cubic Ca2Sn [Fm-3m, cubic] by DFT-r2SCAN => bulk modulus 33 GPa
EuNi5P3 [Cmcm] by DFT-r2SCAN => bulk modulus 164 GPa